PBEsol (partly with r2SCAN force constants) + T-matrix and Boltzmann transport run on 4H-SiC, interstitial titanium atom, 4H polytype, charge state +2, spin S = 2/2, scattering by free carriers excluded, 1·10²⁰ defects per cm³, orientationally averaged (remark: the same calculation in r2SCAN missed its lab check on dopants that give free carriers; the defect's scattering is probably a little low; leaves out scattering by the defect's spin or reorientation; from a small supercell, whose images affect the defect strongly; the force constants are rough) finished: lattice thermal conductivity κL at 300 K for a boundary mean free path of 20 nm = 22.3 W/m-K, lattice thermal conductivity κL at 300 K for a boundary mean free path of 100 nm = 46.7 W/m-K, lattice thermal conductivity κL at 300 K for a boundary mean free path of 1000 nm = 95.5 W/m-K